Calculated properties

1. Cr2Rh2N in R-3m: DFT (r2SCAN) electric field gradient (EFG) Vzz at chromium nuclei -0.96 ×10²¹ V/m², EFG asymmetry parameter η at the Cr site 0.67, abs(CQ) for Cr 3.49 MHz, highest-frequency Cr NQR line 1.87 MHz, electric field gradient (EFG) Vzz at rhodium nuclei -0.75 ×10²¹ V/m², EFG asymmetry parameter η at the Rh site 0.72
2. cesium copper hafnium telluride (CsCuHfTe₃) in P2₁/m, No. 11: r2SCAN+rVV10 energy above hull (E_hull) 0.0 meV/atom, cohesive energy Ec 4.11 eV per atom, density 6.40 g/cm3, ΔHf (incl. SOC) -0.919 eV per atom
3. Sc-Pt-Zn compound ScPtZn₄ in Pmma, No. 51: DFT (r2SCAN) unscreened Drude plasma energy 4.76 eV, minimum unscreened ħω_p over polarizations 4.19 eV, energy of the lowest-lying plasmon 12.42 eV, Q_LSP (−ε′/ε″) at 633 nm 0.22, solar absorptance of an opaque sample 37 %, fraction of daylight transmitted by a 10-nm-thick film 25 %
4. La-Ti-Ta-Ir compound LaTiTaIr₂ in I4̄m2, No. 119: DFT (r2SCAN) theoretical band gap including spin-orbit coupling 0.00 eV
5. LaPt2 in P6/mmm: DFT (r2SCAN) mean net atomic charge of La from Bader analysis 1.75 e, mean net atomic charge of Pt from Bader analysis -0.88 e
6. manganese indium tin selenide (MnIn₄SnSe₈) in R3m, No. 160: r2SCAN+rVV10 enthalpy of formation -0.65 eV per atom
7. YAg(CO3)2 in C2/c: DFT (r2SCAN) elastic constant C11 152 GPa, elastic constant C12 85.0 GPa, elastic constant C13 44.7 GPa, elastic constant C22 70.2 GPa, elastic constant C23 33.4 GPa, elastic constant C33 175 GPa
8. La₈P₃S₅ in R3̄m, No. 166: r2SCAN+rVV10 La 5d partial density of states at the Fermi level per eV per La atom 0.49, La 4f partial density of states at the Fermi level per eV per La atom 0.093, P 3p partial density of states at the Fermi level per eV per P atom 0.059, S 3p partial density of states at the Fermi level per eV per S atom 0.047
9. Y2Rh3CuGa4 in P-4m2: DFT (r2SCAN) electric field gradient (EFG) Vzz at yttrium nuclei 5.63 ×10²¹ V/m², EFG asymmetry parameter η at the Y site 0.00, electric field gradient (EFG) Vzz at copper nuclei 2.20 ×10²¹ V/m², EFG asymmetry parameter η at the Cu site 0.00, abs(CQ) for Cu 11.7 MHz, highest-frequency Cu NQR line 5.85 MHz
10. BaMn(PO₄)₂ in C2/m, No. 12: r2SCAN+U DOS effective mass md* of the conduction band 14 m_e, effective density of states at the conduction band edge at 300 K 1.3e+21 cm⁻³, energy separation to the next conduction band of the same spin 0.18 eV, valence-band hole effective mass 2.6 m_e, valence-band density-of-states effective mass 3.8 m_e, 300 K effective density of valence-band states NV 1.8e+20 cm⁻³
11. SrRh₂SiP in I4mm, No. 107: DFT (r2SCAN) modulus of rigidity 59.1 GPa, modulus of elasticity 141 GPa, Poisson's ratio 0.19, density 6.68 g/cm3, bulk modulus under hydrostatic loading 56.3 GPa, universal anisotropy 3.2
12. NaSnS2 in R-3m: DFT (r2SCAN) imaginary part of the interband dielectric function at 0.5 eV 0.00, imaginary part of the interband dielectric function at 0.75 eV 0.00, imaginary part of the interband dielectric function at 1 eV 0.00, imaginary part of the interband dielectric function at 1.25 eV 0.00, imaginary part of the interband dielectric function at 1.5 eV 0.00, imaginary part of the interband dielectric function at 2 eV 0.06
13. RbNaMgCl4 in P21/m: r2SCAN+rVV10 V/N 27.8 Å3/atom
14. CrPSeS3 in C2/m: r2SCAN+rVV10 ratio of bulk to shear moduli (K/G) 1.54, speed of longitudinal sound waves 4.13 km/s, shear wave velocity 2.44 km/s, average sound speed v_avg 2.70 km/s, Debye temperature (ΘD) 290 K, minimum phonon thermal conductivity 0.65 W/(m K)
15. rhodium antimonide (Rh₃Sb) in Pm3̄m, No. 221: DFT (r2SCAN) lightness (L*) 86, CIELAB red-green coordinate a* 0.00, b* -1, CIE 1976 a,b chroma 1
16. Nb14PtSn in Cmmm: DFT (r2SCAN) unscreened Drude plasma energy 4.38 eV, minimum unscreened ħω_p over polarizations 3.59 eV, energy of the lowest-lying plasmon 20.41 eV, Q_LSP (−ε′/ε″) at 633 nm 0.32, solar absorptance of an opaque sample 33 %, fraction of daylight transmitted by a 10-nm-thick film 19 %